crystal, symmetry, system, method, remark, result
interstitial chlorine in amorphous InGaZnO₄, -, "at a site where it relaxes in charge state -1 to a chloride ion with one Cl–In bond of 2.50 Å and two Cl–Ga bonds of 2.58 and 2.68 Å, Fermi level at the CBM, relative to ½Cl₂", HSE06 hybrid DFT, a learned potential made the glass; not checked against measurements; one site in one model; includes a lasting rearrangement of the glass, formation energy in charge state -1 -0.63 eV
non-crystalline In–Ga–Zn oxide with [In]:[Ga]:[Zn] = 2:1:1, -, "O atom (bonded to 2 In and 2 Zn; to 2 In and 1 Zn without the defect; 3.90 Å from the defect) at interstitial H (charge -1; as a hydroxyl; nearest metals Ga at 2.4 Å, Zn at 2.5 Å, In at 2.6 Å, Zn at 2.7 Å and Ga at 3.1 Å)", r2SCAN meta-GGA, "such values missed their lab check; a learned potential made the glass; metals trap two of the electrons, and in HSE06 such forms are almost never as stable as charge +1; includes a lasting rearrangement of the glass", ¹⁷O quadrupole coupling C_Q (eQV_zz/h) 3.80 MHz; ηQ 0.81
[Ge(OH)₅]⁻ + C₂H₅NO₂ = [Ge(C₂H₄NO₂)(OH)₄]⁻ + H₂O (aqueous), -, "ligand, in any protonation state: glycinate", PBE0-D3(BJ)/SMD//B3LYP-D4 with 12 explicit outer waters, "not checked against measurements, and ωB97M-V/SMD's mean absolute error on binding constants is 1.8 log units", log K value for the reaction at 25 °C 4.1
"V_O filled by one H in amorphous In-Zn-O, In:Zn = 1:1", -, "charge 0, H coordinated by Zn at 1.64 Å and In at 1.91 Å, nearest-neighbour O of H at 2.90 Å", r2SCAN meta-GGA, a learned potential made the glass, Bader charge of H -0.43 e
gaseous SiCl3(OMe), -, name: trichloro(methoxy)silane, PBE0-D3(BJ)//ωB97X-D3(BJ), not checked against measurements, vertical ionization energy 11.00 eV; adiabatic ionisation energy 10.40 eV; adiabatic electron affinity 0.44 eV; vertical electron detachment energy of the anion 2.60 eV
"CF4 adsorbed on chlorinated rutile TiO2(110), with 2.6 terminal Cl and 2.6 bridging Cl per nm²", -, "coverage 0.87 per nm², intact", r2SCAN+rVV10, not checked against measurements; depends on the slab's thickness, binding energy to the surface (negative if bound) -0.49 eV
otherwise H-terminated Si(110), -, "band of the Si-Cl stretch of Cl bonded to Si (one mode per cell) at the reacting site before the step SiH2Cl* → SiH* + HCl(g) (at two bonded surface atoms (Si-SiH2Cl and Si-H)), in-plane cell area of 1.3 nm²", DFT (PBEsol), "not checked against measurements; rough, from few k-points", "integrated IR absorption intensity per cell, summed over both in-plane polarisations 42 km/mol"
α-cristobalite SiO2(101) with 4.9 single silanols per nm², -, "etch step (*O)3Ti(OH) + HF(g) + H2O(g) → (*O)3TiF + H2O(g) + H2O(g) (HF replacing OH, with H2O as the proton's relay; Ti in place of the reacting Si atom), 1.63 nm² cell", r2SCAN+rVV10, "a lower adsorbed state, with the proton already passed, may exist", ZPE correction to the coadsorption energy of both molecules before reaction 0.18 eV
Rh(cod)Cp adsorbed on Rh(211), -, "cod: 1,5-cyclooctadiene", optB88-vdW//rev-vdW-DF2, the same calculation in rev-vdW-DF2 missed its lab check on binding energies, "harmonic-oscillator adsorption free energy at 10 Pa, 200 °C -1.71 eV; harmonic-oscillator adsorption free energy at 10 Pa, 300 °C -1.40 eV; harmonic-oscillator adsorption free energy at 10 Pa, 400 °C -1.10 eV"
CHCO(a) → CH(a) + CO(a) on the ruthenium (0001) surface, -, -, optB88-vdW//rev-vdW-DF2, not checked against measurements, energy of reaction with all species adsorbed separately -0.99 eV
asymmetric 43.2° grain boundary (5 -8 4)/(-10 -2 1) (Σ35) in CsCl-type RhAl, -, -, r2SCAN + Landauer transport, this method missed its lab check on pure metals' clean boundaries, areal resistance 3.31 fΩ m²; mean electron reflectance with the (5 -8 4) grain as the incident side 57.8 %; mean electron reflectance with the (-10 -2 1) grain as the incident side 61.1 %; conductance per area from the Landauer formula 0.1796 ×10¹⁵ S/m²
the gas-phase ion-pair formation e⁻ + InMe2(Me-amd) → InMe(Me-amd)⁺ + CH3⁻ + e⁻, -, "Me-amd: N,N'-dimethylacetamidinato", r2SCAN-D4//ωB97X-D3(BJ), not checked against measurements, thermodynamic threshold energy at 0 K 8.13 eV
HfZrO₄ (hafnium zirconium oxide), #7, "N–Mg complex (NO–MgHf), polar orthorhombic phase, Hf and Zr in alternate (001) planes, charge -1, on the O site with 2 Hf at 2.04 to 2.14 Å and 1 Zr at 2.17 Å, atom: N with 1 O at 1.52 Å, 1 Hf at 2.11 Å, 2 Zr at 2.19 to 2.69 Å and 1 Mg at 2.27 Å, part of the defect", r2SCAN meta-GGA, -, net Bader charge on N in the ground state -1.01 e
gaseous Ti(OMe)4, -, name: tetramethoxotitanium, ωB97M-V without VV10//ωB97X-D3(BJ), not checked against measurements, average static electronic dipole polarizability 16.4 Å³
substitutional Mo at one Te site next to a vacant Te site in the same Te plane of freestanding single-layer 2H-MoTe₂, -, -, dielectric-dependent range-separated hybrid r2SCAN, -, stable charge state at midgap Fermi level 0.00 e; highest stable charge state 1 e; minimum stable charge state -1 e
hydroxylated (0001) surface of α-Al₂O₃ with a bridging OH density of 15.3 nm⁻², -, "C atom (in C13H17HfO; bonded to H, 2 C and Hf; C-C 1.45 to 1.46 Å, C-Hf 2.49 Å) of the adsorbed product of the step O-H* + Hf(MeCp)2Me(OMe) → O-Hf(MeCp)2(OMe)* + CH4, 0.73 nm⁻² coverage", r2SCAN ΔSCF on r2SCAN+rVV10 geometries, "its lab check passed, but had no case like this; the product may have lower forms", binding energy Eb of the carbon 1s level with respect to the vacuum level of the surface without adsorbates (calibrated to one measured line) 286.95 eV
isolated neutral Cl–Mo diatomic system, -, "ΔE = E_pair − ΣE_atom, lowest electronic state identified", scalar-relativistic CCSD(T), not checked against measurements, interaction energy at a separation of 1.3 Å 30.28 eV; interaction energy at a separation of 1.4 Å 18.87 eV; interaction energy at a separation of 1.5 Å 11.14 eV; interaction energy at a separation of 1.6 Å 5.947 eV; interaction energy at a separation of 1.8 Å -0.206 eV; interaction energy at a separation of 2 Å -2.813 eV
clean Si(001)-(2×1) capped with a single atomic layer of Ge, -, "reaction Si2H6(g) → Si2H5* + H* (dissociative adsorption) at the two atoms of one dimer (bare Ge and bare Ge), A = 2.36 nm² per surface cell", RPBE//r2SCAN+rVV10, not checked against measurements, "reactant adsorption energy (negative if bound) 0.20 eV; reaction energy with the separated reactants as the zero of energy, to the product -0.78 eV"
the gas-phase reaction BH2(OH) → BH2 + OH, -, -, PBE0-D3(BJ), -, "R(B-O_LG) in the reactant, LG = leaving group 1.348 angstrom; sum of Wiberg-Mayer bond orders to the leaving ligand 1.30; relaxed force constant of the breaking bond 685 N/m; Q_Bader(L), L = leaving ligand, reactant geometry -0.78 e; vertical electronic dissociation energy (unrelaxed fragments) 647 kJ mol⁻¹"
clean m-HfO₂(-111), -, "Cl atom (bonded to Hf) of intact adsorbed HfCl4, 0.76 nm⁻² coverage", PBEsol ΔSCF on r2SCAN+rVV10 geometries, "not checked against measurements; partly dissociated, with a bond stretched by over 18%", Cl 2p3/2 binding energy shift relative to Cl bonded to Hf in gas-phase HfCl₄ -2.30 eV
graphite (0001), -, "one impact of a neutral 36 eV Ar atom, incident along the normal, on a line that passes 0.70 Å from C at the top and 0.72 Å from C at the top, slab at 0 K, at the moment of the greatest force on the projectile", r2SCAN meta-GGA, "not checked against measurements; one trajectory, not a mean", potential energy V (zero for the slab at rest with the projectile far away) 16.78 eV
amorphous Ga₂O₃, -, "O atom (bonded to 3 Ga; 2.75 Å from the defect) at an O vacancy (charge +2; the missing O was bonded to 3 Ga; nearest metals Ga at 2.1 Å, Ga at 2.1 Å, Ga at 2.3 Å, Ga at 2.7 Å and Ga at 3.1 Å)", HSE06 on r2SCAN geometries, such values missed their lab check; a learned potential made the glass, ¹⁷O quadrupole coupling C_Q (eQV_zz/h) 6.28 MHz
polar orthorhombic (Pca21) Hf0.5Zr0.5O2 with Y on 12.5% of the cation sites and compensating vacancies on 3.12% of the O sites, -, "(111) film at +2% biaxial strain, one quasi-random Hf14Zr14Y4O62 cell", r2SCAN+rVV10, not checked against measurements; the polar phase is strongly distorted, ⟨ε∞⟩ 4.72
beta-Si₃N₄, -, "Ti in an interstitial position (Tiᵢ), net spin moment: 2 μB for charge 0, 1 μB for charge -1, metastable defect configuration for charge 0", DD-r2SCAN, "one charge is never the lowest (negative U); such barriers missed their lab check, and real ones can be far lower", "ΔEb for electron capture, q = 0 (classical, from potential energy curves along the configuration coordinate) 1.90 eV; Marcus activation energy for electron capture by the defect in charge state 0 0.67 eV"